{"compound": "ZrAl₂BaO₆", "space_group": "P2₁/c, monoclinic", "system": "-2.4% biaxial strain in the (001) plane", "method": "DFT-r2SCAN", "lattice parameter along the a axis [Å]": 5.386, "b [Å]": 5.074, "length of lattice vector c [Å]": 10.70, "crystallographic density D_x [g/cc]": 4.719, "average nearest-neighbor distance [Å]": 1.862, "shortest bond length from Zr to its first coordination sphere [Å]": 2.003}
{"compound": "Fe₂Co", "space_group": "Cmcm, orthorhombic", "method": "DFT-PBEsol", "remark": "doubtful", "K_0 [GPa]": 285}
{"compound": "Mo₃SSe₃Te₂", "space_group": "Cm, monoclinic", "method": "rev-vdW-DF2", "average distance from the Mo site to its 6 nearest neighbors [Å]": 2.618}
{"compound": "Mo₄La₂O₁₅", "space_group": "P2₁/c, monoclinic", "method": "DFT-r2SCAN", "shortest bond length from Mo to its first coordination sphere [Å]": 1.711, "longest Mo–X distance (X = first-shell neighbor) [Å]": 1.821}
{"compound": "YLaBa₈Se₁₀", "space_group": "P4, tetragonal", "method": "MACE-MPA-0 (machine-learned potential)", "remark": "without LO-TO splitting", "top zone-centre optical mode [1/cm]": 138}
{"compound": "Al₆MoTi", "space_group": "C2/m, monoclinic", "method": "PET-OMat-S (machine-learned potential)", "lowest zone-center optical phonon frequency (negative if imaginary) [1/cm]": 166.3}
{"compound": "Nb₃HfC₂P₂", "space_group": "P3m1, trigonal", "method": "DFT-HSE06", "mean density of states in a window of roughly ±0.2 eV centred on E_F [states/eV per atom]": 0.212}
{"compound": "NbAlO₄", "space_group": "P2/c, monoclinic", "method": "DFT-PBEsol", "remark": "without LO-TO splitting", "top zone-centre optical mode [1/cm]": 831}